Simulation summary

orthorhombic Hf2TaC3 (Pnma) / r2SCAN / formation energy -1.0 eV per atom
Rb2PbIBr6 (P-1) / r2SCAN+rVV10 / formation energy -1.1 eV per atom
Ba2MnPuO6 (Fm-3m) / r2SCAN+U / formation energy -3.0 eV per atom
tetragonal Ra2NdCu2NbO8 (P4/mmm) / r2SCAN / formation energy -2.5 eV per atom
monoclinic C14H15NO2S2 (P2_1) / r2SCAN+rVV10 / formation energy -0.1 eV per atom
Sc3Pd2Ag4 (C2/c) / r2SCAN / formation energy -0.4 eV per atom
rhombohedral SrPd2Bi (R-3m) / r2SCAN+rVV10 / formation energy -0.6 eV per atom
monoclinic SrV2SbO8 (C2/m) / r2SCAN+U / formation energy -2.4 eV per atom
monoclinic YTiO3Br (C2/m) / r2SCAN / formation energy -3.3 eV per atom
Y3ScSb4 (Cmmm) / r2SCAN+rVV10 / formation energy -1.3 eV per atom
Ta4Nb2Mo (P-1) / r2SCAN / formation energy 0.0 eV per atom
SrY2Al9 (R-3m) / r2SCAN / formation energy -0.4 eV per atom
trigonal Sc3ZrSn2C2 (P3m1) / r2SCAN / formation energy -0.8 eV per atom
orthorhombic Sr2TaN3 (Cmcm) / r2SCAN / formation energy -1.3 eV per atom
orthorhombic HfWB2 (Amm2) / r2SCAN / formation energy -0.7 eV per atom
monoclinic Na3ScNp2Se6 (C2/m) / r2SCAN+rVV10 / formation energy -1.8 eV per atom